{"compound": "BaS3", "space_group": "P-42_1m", "system": "carriers: holes", "method": "HSE06 without spin-orbit coupling, at 300 K", "valence-band DOS mass md* (HSE06 without SOC) [m0]": 2.38}